Simulation summary

When TaC (Fm-3m) (in shear on (110) along [1-10], other stresses relaxed) is calculated with r2SCAN meta-GGA (remark: past the first instability in r2SCAN), the true stress in shear at 10.5% strain is 28.9 GPa, the true stress in shear at 14% strain is 34.8 GPa, the true stress in shear at 17.5% strain is 38.0 GPa, the true stress in shear at 19.8% strain is 38.5 GPa, the true stress in shear at 21% strain is 38.4 GPa and the true stress in shear at 22.8% strain is 37.6 GPa.